{"formula": "monoclinic gallium sesquioxide", "case": "O self-interstitial (O_i), charge +1, spin 1/2, about C1 symmetry, nucleus: Ga with 6 O at 1.90 to 2.03 Å, 2.0 Å from the atom with the most spin", "xc": "DD-PBE0 on HSE06 geometries", "⁶⁹Ga quadrupole coupling constant [MHz]": -5.52, "net unpaired spin inside the atomic Voronoi polyhedron [electrons]": 0.001}
{"formula": "gallium mononitride", "case": "interstitial Fe (Fe_i), charge +1, spin 3/2, about C3v symmetry, nucleus: Ga with 4 N at 1.92 to 2.01 Å and 1 Fe at 2.53 Å, 2.53 Å from the atom with the most spin, mean of 3 alike", "xc": "r²SCAN on HSE06 geometries", "remark": "the sign means little, as η is near 1", "⁶⁹Ga quadrupole coupling constant [MHz]": -17.7}
{"formula": "InGaZnO4", "sg": "P2/m", "case": "Ga on Zn's site next to interstitial O, Ga and Zn ordered in rows, charge 0, spin 1/2, about C1 symmetry, nucleus: Ga with 5 O at 1.81 to 2.18 Å, 1.81 Å from the atom with the most spin", "xc": "r²SCAN on HSE06 geometries", "remark": "this charge is never the stable one", "⁶⁹Ga quadrupole coupling constant [MHz]": -40.4, "net unpaired spin inside the atomic Voronoi polyhedron [electrons]": -0.007}